- Mg2Pb5S5Se2 in Cm, -3% uniaxial strain along [010]: HSE06 hybrid DFT calculated direct gap E_g,dir 1.273 eV
- C25H20BrNO3 in #1: HSE06+D3(BJ) calculated direct gap E_g,dir 4.238 eV
- C6H6BFO2 in #14, (010) in-plane biaxial strain of +2%: rev-vdW-DF2 calculated direct gap E_g,dir 3.866 eV
- Pb2S5Se2Zn5 in #160: AM05 calculated direct gap E_g,dir 1.152 eV
- C4H8N3O4P in #1, pressurized to 3 GPa: r2SCAN+D3(BJ) calculated direct gap E_g,dir 3.566 eV
- LiO8P3 in #12: r2SCAN meta-GGA calculated direct gap E_g,dir 5.491 eV
- LaTiNO2 in Pmma: HSE06 hybrid DFT calculated direct gap E_g,dir 1.810 eV
- F5KMg2 in #71, with the lattice vectors of KCd2F5: HSE06 hybrid DFT calculated direct gap E_g,dir 7.435 eV
- Cl6SiZn in #148, with the lattice vectors of CdSiCl6: DD-r2SCANH calculated direct gap E_g,dir 4.307 eV
- C3S8 in P-1, at 1 GPa: HSE06+D3(BJ) calculated direct gap E_g,dir 2.505 eV
- Ge4SSeSn4Te6 in #2, (001) in-plane biaxial strain of -1.2%: HSE06 hybrid DFT calculated direct gap E_g,dir 0.298 eV
- SbSeBr in P63mc, on the lattice of SbSeCl: DSH calculated direct gap E_g,dir 1.411 eV